DFT results

formula & system & functional & remark & result \\
\hline
alpha-cristobalite SiO2 (101) surface carrying 4.9 × 10¹⁴ single silanols/cm² & band of the scissor of CH2 bonded to two C (one mode per cell) at the reacting site before the step O-Ru(EtCp)* + N2H4 → O-Ru(NHNH2)* + EtCpH (earlier: Ru(EtCp)(dmpd) binds at O-H and loses dmpd as Hdmpd; dmpd = 2,4-dimethylpentadienyl), 1.6 nm² cell & rev-vdW-DF2 & not checked against measurements & IR intensity per cell with the field normal to the surface 1.9 km/mol \\
otherwise H-covered Si(111) & band of the antisymmetric Si-H stretch of SiH3 bonded to Si (one mode per cell) at the reacting site after the step Si2H6(g) → Si2H5* + H* (at two neighbouring top atoms (bare Si and bare Si)), 1.2 nm² cell & PBEsol & not checked against measurements; the product may have lower forms; rough, from few k-points & infrared intensity per cell, sum of the two in-plane polarizations 89 km/mol \\
β-Si3N4(10-10) with 4.5 NH2 and 4.5 NH per nm² & band of the Hf-Cl stretch of Cl bonded to Hf (mixed with the wag of NH2 bonded to Si; the higher in wavenumber of 2 such; 2 modes per cell) at the reacting site after the step N-H* + HfCl4 → N-HfCl3* + HCl, 1.3 nm² cell & PBEsol & not checked against measurements; the product may have lower forms; less sure, as it couples to atoms that were held; rough, from few k-points & infrared intensity per cell, sum of the two in-plane polarizations 100 km/mol \\